Computed values

aqueous [Sn(C2H3O2)2(H2O)2], distorted seesaw, singlet, ligand bound by 2 carboxyl O; ligand, in any protonation state: acetate | B3LYP-D4/C-PCM with no outer waters | shortest bond length from Sn to the ligand's carboxyl O: 2.198 Å | longest bond length from Sn to the ligand's carboxyl O: 2.212 Å | shortest bond length from Sn to water: 2.454 Å | longest bond length from Sn to water: 2.601 Å